First-principles data

tetragonal Sr7Ti2O11 [No. 139] | DFT-r2SCAN | computed band gap 2.49 eV
OsC3O3I2 [C2/m] | r2SCAN+D3 | computed least direct gap 2.34 eV
trigonal Pt8Sb6Te2Cl3 [No. 164] | DFT-r2SCAN | volume 26.3 Å³ per atom
monoclinic SrLaMgReO6 [No. 4] | DFT-r2SCAN (remark: the magnetic order is undecided) | net moment 0.20 μB per atom
Y2NiCoO6 [P21/c] | r2SCAN+U | energy of formation -2.56 eV per atom
tetragonal Ti10Os4P [No. 87] | the learned potential PET-MAD, at its own relaxed structure and not DFT's | volume in a learned potential, at its own relaxed structure 15.39 Å³ per atom | formation energy in a learned potential, at its own relaxed structures -0.564 eV per atom | energy above rivals in a learned potential, at its own relaxed structures 175 meV per atom
NiCoSe2 [P-3m1], transition: Curie | r2SCAN linear response, Monte Carlo | Curie temperature by linear response 231 K
trigonal NaIrSe2 [No. 164] | r2SCAN+rVV10 | energy of formation -0.73 eV per atom